Formula  Symmetry  System  Method  Remark  Result
a 3-atom Cu cluster on α-cristobalite SiO2(101) with 4.9 F per nm²  -  lowest form found, unreacted with the surface  rev-vdW-DF2  the same calculation in r2SCAN+rVV10 missed its lab check  cluster binding energy per atom vs. separated adatoms on the surface (positive = bound) 1.23 eV; E_(N−1) + E1 − EN (adsorbed clusters and isolated adatom) 1.37 eV; formation energy per metal atom (reference: bulk metal) 2.23 eV; cluster binding energy per atom with respect to atoms in vacuum (> 0 if bound) 1.37 eV
cubic Al1 Os1  #221  Os_Al-V_Al pair  r2SCAN + transition-state theory with r2SCAN vibrations  this method missed its lab check on diffusion in compounds; its lowest form is Os vacancy plus 2 × Os on Al's site; a lower path may exist; uses lower magnetic states in which it wasn't relaxed  lg D of the migrating defect, D in cm² s⁻¹, 300 °C -30.5
layer of adsorbed NH on Si/Ti-terminated C54-phase TiSi2(131) (lattice parameters a < b < c)  -  A = 1.11 nm²  RPBE//rev-vdW-DF2  not checked against measurements; the surface itself rearranges  average formation energy per adsorbate with respect to NH3 and H2 gases, 10.9 adsorbates/nm² -0.13 eV; average formation energy per adsorbate with respect to NH3 and H2 gases, 12.7 adsorbates/nm² -0.05 eV; average formation energy per adsorbate with respect to NH3 and H2 gases, 14.5 adsorbates/nm² 0.06 eV; average formation energy per adsorbate with respect to NH3 and H2 gases, 16.3 adsorbates/nm² 0.15 eV
diamond cubic Si  Fd-3m  Pt on Si's site, in its lowest form at each charge  HSE06  -  ΔE^f (q = +1, EF = Ev, hydrostatic, ΔV/V0 = -1.5%) -12 meV; ΔE^f (q = +1, EF = Ev, hydrostatic, ΔV/V0 = +1.5%) 11 meV; change in defect formation energy at -2% biaxial strain in the (001) plane, most favorable orientation, charge state +1, Fermi level at the VBM -101 meV; change in defect formation energy at +2% biaxial strain in the (001) plane, most favorable orientation, charge state +1, Fermi level at the VBM 88 meV; strain-induced shift in formation energy for the lowest-energy defect orientation, uniaxial stress along [110], -1% strain, q = +1, EF = E_VBM 40 meV; strain-induced shift in formation energy for the lowest-energy defect orientation, uniaxial stress along [110], +1% strain, q = +1, EF = E_VBM -22 meV
freestanding (001)-oriented HfO2 thin film 6 cation layers thick, cut from the ferroelectric orthorhombic Pca2_1 phase  -  polar direction c, 26 Å² surface cell with 1 H⁺ attached to the negative face and 1 OH⁻ to the positive face  r2SCAN on r2SCAN+rVV10 geometries  not checked against measurements  surface energy per unit area (mean of both faces, relative to the crystal and free H2O at 0 K) 1.36 J/m2; total energy referenced to the bulk monoclinic (P21/c) crystal and isolated H2O molecules at T = 0 K 433.5 meV per cation; energy of the uncleaved crystal above the bulk monoclinic phase (space group P21/c) 61.7 meV per cation
gas-phase dissociative electron attachment e⁻ + PH(iPr) → P(iPr)⁻ + H  -  -  B2GP-PLYP-D3(BJ)//ωB97X-D3(BJ)  not checked against measurements  thermochemical threshold at 0 K 2.44 eV
glassy MgSiO3  -  reaction Si-O + H2O → Si-OH + H-O of one molecule with one Si-O bond, at one 1.55 Å bond picked for a low transition state, with the attacked Si bonded to 4 O, and the leaving O to 1 Si and 1 Mg at an angle of 151° to the bond, before the molecule comes  r2SCAN+rVV10  a learned potential made the glass  Bader charge on the attacked Si atom 3.22 e; Bader charge of the leaving oxygen -1.61 e
two-atom system of uncharged Y and Ta in free space  -  ΔE = E_pair − ΣE_atom, lowest electronic state identified  scalar-relativistic MP2  not checked against measurements  interaction energy at a separation of 0.9 Å 355.3 eV; interaction energy at a separation of 1 Å 219.0 eV